DFT results

formula  symmetry  theory  result
TlBa$_{2}$LaCu$_{2}$O$_{7}$  Pmm2  r2SCAN  electron mass parallel to the a-axis 0.61 m0; electron effective mass along c 0.66 m0
Li$_{2}$NiMn$_{2}$TiO$_{8}$  C2/m  r²SCAN+U  electron effective mass along the b axis 1.3 m0; m$_{e}$* (5° from [100]) 5.3 m0; electron effective mass at 5° from the normal to the ab plane 22 m0
LuMnO3  P63cm  r²SCAN+U  effective mass of electrons in the (001) plane 0.75 m0; electron effective mass along c 9.4 m0
RbTlHg2Se4  I222  r²SCAN+rVV10  electron mass parallel to the a-axis 0.20 m0; electron effective mass along the b axis 0.42 m0; electron effective mass along c 0.50 m0
C$_{12}$H$_{18}$ClNO$_{2}$  P2$_{1}$  r²SCAN+rVV10  electron effective mass along the b axis 1.5 m0; electron mass parallel to the a-axis 1.6 m0
Cu$_{6}$OF$_{11}$  P1  r2SCAN  m$_{e}$* (6° from [100]) 4.5 m0; effective mass m$_{n}$* for electrons 20° away from [1$\bar{1}$$\bar{1}$] 8.6 m0; effective mass of electrons (15° from the normal to the a–c plane) 22 m0
MgNiAl4O8  R3m  r²SCAN+U  effective mass of electrons in the (001) plane 0.42 m0; electron effective mass along c 0.38 m0
Sr$_{2}$GeSe$_{3}$  C2/c  r²SCAN+rVV10  electron effective mass along the b axis 0.30 m0; electron effective mass along c 0.45 m0; conduction-band effective mass along the bc-plane normal 3.1 m0